DFT results

| Compound | System | Functional | Remark | Initial-state part of the O 1s shift (relative to O bonded to Mo in gaseous MoO2Cl2) [eV] |
|---|---|---|---|---|
| Si(100)-(2×1):H with H–Si–Si–H dimers | O atom (in Cl2HMoO; bonded to Mo) of reacted MoO2Cl2 (split into Cl2HMoO (with H from the slab, on Si) and O (on Si)), coverage 0.85 per nm² | r2SCAN ΔSCF on r2SCAN+rVV10 geometries | not checked against measurements; other products may be lower | -0.05 |